When the Sn$_{\mathrm{Ga}}$ defect in orthorhombic AlGa$_{2}$N$_{3}$ (Imm2) is calculated with a hydrogen-like model (on r2SCAN's band mass) (remark: a hydrogen-like estimate), the defect's deepest level by HSE06, from the nearer band edge is 0.04 eV and the dopant donor level below the conduction-band bottom, by HSE06 is 0.04 eV.
We ran r2SCAN+rVV10 on monoclinic B$_{7}$F$_{2}$N$_{5}$O$_{2}$ (P2$_{1}$) and found that its bulk modulus is 52 GPa.
We ran r2SCAN on orthorhombic Ge$_{12}$HNi$_{12}$ (Amm2) (treated as non-magnetic) and found that its formation energy is -0.20 eV/atom.
When hexagonal NdPbPt (P$\bar{6}$2m) is calculated with r2SCAN, the volume is 24.0 Å³/atom.